reactant complex of the gas-phase reaction CoCp2 + Si(OCH3)(OSiH3)3 → Co(CH3O)Cp + Si(OSiH3)3(cyclo[CHCHCHCHCH]), doublet; second reactant: a molecular model of a methoxy group; surface modeled: silica; ωB97X-D3(BJ); d(Co–C) for the bond broken by the reaction: 2.08 Å; MBO of the Co–C bond that breaks in the reaction: 2.20; d(Si–O) for the bond broken by the reaction: 1.63 Å; MBO of the Si–O bond that breaks in the reaction: 1.23; Co–O distance (bond formed in the reaction): 4.31 Å; cobalt-oxygen bond order from Mayer analysis for the bond that the reaction forms: 0.00
product complex of the gas-phase reaction CoCp(CO)2 + SiF(OSiH3)3 → CoF(CO)2 + Si(OSiH3)3(cyclo[CHCHCHCHCH]), singlet; second reactant: a molecular model of a fluoride; surface modeled: silica; ωB97X-D3(BJ); d(Co–C) for the bond broken by the reaction: 2.11 Å; MBO of the Co–C bond that breaks in the reaction: 1.11; d(Si–F) for the bond broken by the reaction: 2.54 Å; MBO of the Si–F bond that breaks in the reaction: 0.08; Co–F distance (bond formed in the reaction): 1.87 Å; cobalt-fluorine bond order from Mayer analysis for the bond that the reaction forms: 0.49
product complex of the gas-phase protolysis Co(EtCp)2 + HI → Co(EtCp)I + EtCpH, doublet; EtCpH: 1-ethylcyclopentadiene; ωB97X-D3(BJ); d(Co–C) for the bond broken by the reaction: 2.11 Å; MBO of the Co–C bond that breaks in the reaction: 1.06; d(H–I) for the bond broken by the reaction: 5.24 Å; MBO of the H–I bond that breaks in the reaction: 0.00; Co–I distance (bond formed in the reaction): 2.50 Å; cobalt-iodine bond order from Mayer analysis for the bond that the reaction forms: 0.95
the product complex of the gas-phase reaction CoCp2 + Si(NH2)4 → Co(NH2)Cp + Si(NH2)3(cyclo[CHCHCHCHCH]), doublet; second reactant: a molecular model of an amino group; surface modeled: silicon nitride; ωB97X-D3(BJ); d(Co–C) for the bond broken by the reaction: 4.41 Å; MBO of the Co–C bond that breaks in the reaction: 0.00; d(Si–N) for the bond broken by the reaction: 1.97 Å; MBO of the Si–N bond that breaks in the reaction: 0.76; Co–N distance (bond formed in the reaction): 1.93 Å; cobalt-nitrogen bond order from Mayer analysis for the bond that the reaction forms: 0.65